According to MACE-MPA-0 (machine-learned potential), trigonal MgCd2Bi2 in No. 164 has a C44 of 14.59 GPa and a Poisson's ratio from the Hill-averaged bulk and shear moduli of 0.347. According to DFT-LDA, tetragonal SrCaLa4In2N2 in No. 139 (remark: doubtful: it includes the strain energy of another functional's geometry) has a formation energy referenced to the P4/mmm phases of SrLa2InN and CaLa2InN of 2.033 meV/atom. At the PET-OMAD-S+D3(BJ) (machine-learned potential) level, monoclinic CuHg2GaTe3S in No. 8 (+3.6% biaxial strain in the (001) plane) shows a mean atomic volume of 27.5 Å³/atom. According to HSE, Fr2BaSrF6 in Fm-3m has a computed Eg of 7.45 eV. According to OFR2, rhombohedral Sc3Sb2 in No. 166 has an E_f of -0.71 eV per atom. At the r²SCAN level, trigonal Hg4Zn2S3Se3 in No. 156 shows a lowest optical phonon frequency at Γ (imaginary shown as negative) of 15.43 cm-1. According to r²SCAN, monoclinic LaAsS2 in No. 8 has a ΘD (elastic) of 193.8 K. At the SCAN level, trigonal In3NPAs in No. 156 (at 4 GPa) shows a density of electronic states g(E) within roughly 0.2 eV on either side of the Fermi level of 0.098 states/eV per atom.